According to r2SCAN meta-GGA, NbCrIr6 (P-6m2) has a heat of formation of -0.42 eV per atom.